Calculations on CaSc2Te4 (Imma) with r2SCAN+rVV10 yield an electron effective mass of 0.45 electron masses.
With r²SCAN, we obtain for BaYb2O4 (Pnma) an electron effective mass of 34.00 electron masses.